According to mTASK, ordered CdAs1.75P0.25 (space group P1, #1) (remark: doubtful) has a hole effective mass (harmonic mean over directions) of 0.610 m₀. At the LDA level, neutral V(Rb) (16-fold site) in Rb2NiAs2 (rubidium nickel arsenide) (space group Cmcm, #63) (30-atom cell, from the pure elements) (remark: doubtful: it includes the strain energy of another functional's geometry) shows a formation enthalpy of 1.45 eV. At the r2SCAN+rVV10 level, neutral K(i) in KFeMo2O8 (potassium iron molybdenum oxide) (space group P-3m1, #164) (36-atom cell) shows a M_tot per cell of 14 μB and a maximum atom-resolved spin moment of 3.909 μB. At the r²SCAN level, the (101) surface of BaLa4 (space group I4/mmm) (11.0 Å film) (remark: doubtful) shows a shortest interatomic distance of 3.427 angstrom.